{"compound": "Pt/Pt(100), single adatom at a close-packed step", "method": "RPBE", "remark": "the same calculation in r2SCAN+rVV10 missed its lab check on metal adatoms", "adsorption energy at the step's foot, from the free atom (negative if bound) [eV]": -4.551}
{"compound": "isolated Ag atom adsorbed at the B-type ledge of Ir(111) (triangular microfacet geometry)", "method": "RPBE", "remark": "the same calculation in r2SCAN+rVV10 missed its lab check on metal adatoms", "adsorption energy at the step's foot, from the free atom (negative if bound) [eV]": -2.396}
{"compound": "isolated Al atom adsorbed at the B-type ledge of Pd(111) (triangular microfacet geometry)", "method": "r2SCAN+rVV10", "remark": "this method missed its lab check on metal adatoms; the adatom is metastable, as it's lower once it enters or rearranges the surface; the slab's magnetism may be an artefact", "adsorption energy at the step's foot, from the free atom (negative if bound) [eV]": -5.895}
{"compound": "a single Ta adatom at an A step (with a square microfacet) of Zr(0001)", "method": "RPBE", "remark": "the same calculation in r2SCAN+rVV10 missed its lab check on metal adatoms; the adatom is metastable, as it's lower once it enters or rearranges the surface; the slab's magnetism may be an artefact", "adsorption energy at the step's foot, from the free atom (negative if bound) [eV]": -6.186}